Computed values

Compound, Space group, System, lab value, Method, Calculated minimum direct energy gap [eV], Median of the energy distribution of optical transitions [eV]
SiC, P3m1, -1% uniaxial deformation along [1-100], "unstrained SiC (3C, F-43m): smallest direct gap 5.8 eV (X5v-X1c critical point transition, assigned with band calculation, reflectivity)", B1WC, 3.884, 8.700